Computed values

At the transition-state theory on RPBE//r²SCAN+rVV10 level, the reaction GeH3* → GeH2* + H* (decomposition of an adsorbed fragment; the group's H moves to a surface Ge atom that is three or more bonds from its site, and its Ge atom bonds to a surface Ge atom that is two bonds from its site) at the two atoms of one dimer (Ge-GeH3 and Ge-H) on otherwise clean Si(001)-2×1, with its top layer of Ge (2.36 nm² cell) (remark: r2SCAN+rVV10 missed its lab check on barriers; a state with two lone dangling bonds may have a lower, spin-polarized form) shows a log10[k(400 °C)/s⁻¹] of 3.9, a log10[k(600 °C)/s⁻¹] of 5.8, a log10[k(800 °C)/s⁻¹] of 6.9 and a log10[k(1000 °C)/s⁻¹] of 7.8. According to r²SCAN+rVV10//rev-vdW-DF2, CH3CH2I* → C2H5* + I* on Mo(110) precovered with 5.3 I/nm² (A = 1.12 nm²) (remark: the same calculation in rev-vdW-DF2 missed its lab check on clean surfaces' barriers) has an E_a from the adsorbed reactant of 0.73 eV and a transition-state destabilisation relative to the clean surface, both energies referenced to the gas (positive = less stable) of 1.14 eV. According to DFT (r2SCAN), Cd on Ga's site next to O on N's site in wurtzite GaN (P63mc) (charge 0, atom: Cd with 3 N at 2.16 Å and 1 O at 2.28 Å, part of the defect) has a ground-state q_Bader(Cd) of 1.01 e. According to DFT (r2SCAN), NiAl (Pm-3m) (under a constant hydrostatic tension of 2 GPa, in tension along [100], other stresses relaxed, stress and strain counted from the hydrostatic state) (remark: past the first instability in r2SCAN) has an enthalpy change ΔH at a tensile strain of 40% of 331.1 meV per atom, an enthalpy change ΔH at a tensile strain of 42.5% of 379.8 meV per atom, an enthalpy change ΔH at a tensile strain of 45% of 431.9 meV per atom, an enthalpy change ΔH at a tensile strain of 47.5% of 486.7 meV per atom, an enthalpy change ΔH at a tensile strain of 50% of 543.9 meV per atom and an enthalpy change ΔH at a tensile strain of 52.5% of 602.9 meV per atom. At the harmonic transition-state theory on r²SCAN+rVV10//rev-vdW-DF2 level, the reaction Ru(C6H6)(chd)* → Ru(cyclo[CH2CHCHCHCHCH])(C6H6)* + H* on Ru(10-15) precovered with 5.9 CO per nm² (1.69 nm² cell, chd: 1,3-cyclohexadiene) (remark: the same calculation in rev-vdW-DF2 missed its lab check on clean surfaces' barriers; an adsorbate's ring lies on the surface, and has nearly left its metal; may be too fast, as any rise to the separated fragments isn't counted) shows a log10 k_fwd (s⁻¹) at 200 °C of 7.8, a log10 k_fwd (s⁻¹) at 300 °C of 8.7 and a log10 k_fwd (s⁻¹) at 400 °C of 9.3. At the RPBE ΔSCF on r²SCAN+rVV10 geometries level, a Cl atom (bonded to Si) of intact adsorbed SiCl4 on bare W(110) (coverage 0.88 per nm²) (remark: its lab check passed, but had no case like this; at best metastable, as a reacted form is lower; a charge-transfer final state, so the main line may lie higher) shows an E_B(Cl 2p3/2) (E_F = 0, calibrated to one experimental line) of 200.60 eV. At the r²SCAN with half a core hole level, the mean spectrum of 8 random O atoms in InGaZnO4 (amorphous, quench rate = 270 K/ps) (quenched sample no. 6, free of defects, convolved with a 1 eV broadening function, energies calibrated on the observed peak of ZnO) (remark: such values missed their lab check; a learned potential made the glass) shows an E_onset (O K-edge, σ = 0.25 Mb) of 532.03 eV, an absorption-weighted mean photon energy ⟨E⟩ at the O K edge from 528 to 548 eV of 538.84 eV, an energy of the 1st of 2 peaks in the oxygen K-edge X-ray absorption spectrum of 534.6 eV and a hν at the 2nd of 2 O K-edge absorption maxima of 538.2 eV. According to PBE0-D4//rev-vdW-DF2, solid C4HF10Sb (SMILES FC(F)(F)[C](F)(F)[SbH][C](F)(F)C(F)(F)F) (molecular crystal, space group P21/c, 4 formula units per primitive cell, an ordered model of a disordered crystal) (remark: the same calculation in rev-vdW-DF2 missed its lab check on differences between like compounds; melting and decomposition are ignored) has a log10 VP (Pa, -100 °C) of -0.4, a log10 VP (Pa, -50 °C) of 3.3, a log10 VP (Pa, 0 °C) of 5.5, a log10 VP (Pa, 25 °C) of 6.4 and an equilibrium sublimation temperature at p = 1 Torr of 205 K.